Simulation summary

formula	symmetry	case	theory	remark	result
rock-salt AgCl	Fm-3m	Pb_Ag, 1 of 16 replaced	GGA-PBEsol	-	unit cell dimension a 5.506 Å; average nearest-neighbor distance at the 6-coordinate dopant site 2.857 Å; ΔV_atom/V_atom 3.465 %
wurtzite ZnO	P63mc	N_O, 25% N-doped	PBEsol0	doubtful	total magnetic moment per cell 0.320 Bohr magnetons; largest atomic spin magnetic moment 0.187 Bohr magnetons
Sn2PbMg3Se6	C2/m	-	GGA-PBE	-	average bond length from Pb to its 6 closest atoms 3.069 Å; average bond length from Sn to its 6 closest atoms 3.037 Å
spinel Co2MgO4	-	V_Co[0], 28-atom simulation cell, with respect to the elemental phases	r2SCAN+rVV10	doubtful: it includes the strain energy of another functional's geometry	formation energy 4.8 eV
MgCaCl4	C2/m	-	PBE+D3(BJ)	-	calculated energy band gap 5.1 eV
Nb3V2TaN6 (10-10) surface	P-62m	13.0 Å thick film	GGA-PBE	-	surface energy per unit area 2.7 J m⁻²
Si3CGe2 (100) surface	I-4m2	3.6 Å thick film	DFT-LDA	-	⟨d_NN⟩ 2.067 Å; slab thickness d between the centres of the outermost atoms 5.827 Å; minimum interatomic distance 1.795 Å
3C-Ag	-	C_i[0], 27-atom simulation cell, with respect to the elemental phases	MACE-MPA-0 (machine-learned potential)	-	formation energy 4.0 eV